Computed values

r2SCAN gives Ti3TaMn2 (P4/mmm) a states at Fermi level with spin-orbit coupling of 0.91 per eV per atom and a cohesive energy with spin-orbit coupling of 4.69 eV/atom.

r²SCAN+rVV10 gives Rb$_{2}$HgPoS (P2$_{1}$/m) an electrons per atom (filled shells, Rb 4p) of 6.0, a band centre from the valence band top (filled shells, Rb 4p) of -10.83 eV, an electrons per atom (filled shells, Hg 5d) of 9.9, a band centre from the valence band top (filled shells, Hg 5d) of -6.80 eV, an electrons per atom (filled shells, Po 6p) of 4.9 and a band centre from the valence band top (filled shells, Po 6p) of -1.44 eV.